Calculated properties

BaK2GeO4 (No. 82), pressurized to 6 GPa by WC -> electron effective mass 0.41 m0
Ba2LaTaO6 (R-3) by PBE -> volume 16.6 Å³/atom
Pb2SSe (No. 166) by PBE -> volume 28.4 Å³/atom
GePS3 (No. 7), same cell size and shape as SnPS3 by HSE06 -> computed direct band gap 3.031 eV
cadmium tin zinc oxide (CdSn2ZnO4) (No. 99), pressurized to 3 GPa by rev-vdW-DF2 -> volume 15.1 Å³/atom
magnesium cadmium tin oxide (Mg2Cd3Sn3O8) (No. 5) by PBE+D3 (remark: doubtful: it includes the strain energy of another functional's geometry) -> formation energy from the elements -1.48 eV atom⁻¹
indium gallium aluminum nitride (In2GaAlN4) (No. 6) by r²SCAN -> computed bandgap 1.29 eV
TiVSi4 (Amm2), +1.2% biaxial strain in the (010) plane by PBEsol -> strain energy 3.050 meV per atom, ⟨σ∥⟩ (tension positive) 3.074 GPa
Ge2SSe3 (No. 156) by PBE+D3(BJ) -> elastic constant C33 33.46 GPa, elastic constant C44 10.53 GPa
zinc thallium gallium oxide (ZnTlGaO4) (No. 160), +2% uniaxial deformation along [11-20], cell otherwise fixed by vdW-DF-cx (remark: doubtful: the gap is so narrow that the bands may be inverted) -> directional harmonic mean hole mass ⟨1/mh*⟩⁻¹ 1.984 m0
gallium aluminum arsenide (GaAl2As3) (No. 9) by HSE06@PBE -> computed bandgap 2.08 eV
LiSbWO6 (Imma) by PBEsol -> formation energy from the elements -1.85 eV atom⁻¹
cubic lanthanum trihydride, uniaxial [110] strain of +1% by PBE (remark: doubtful) -> softest optical mode frequency at q = 0 (negative if unstable) 235.8 cm^-1
CdO (Fm-3m) by PET-MAD-S 1.6 (machine-learned potential) -> aggregate compressional wave velocity VP 5.201 km/s, aggregate shear-wave velocity VS 2.592 km/s, Debye temperature from elastic constants 368.1 K [experimental value: Debye temperature 450 K]
Ga4Al2P3Bi3 (No. 115) by SevenNet-0 (machine-learned potential) (remark: doubtful: it relaxed to a cell whose proportions differ from the given one's by over 8%) -> formation energy from the elements -0.14 eV atom⁻¹
delta-tungsten mononitride (No. 187), uniaxial [1-100] strain of +0.8% by LDA -> softest optical mode frequency at q = 0 (negative if unstable) 497.0 cm^-1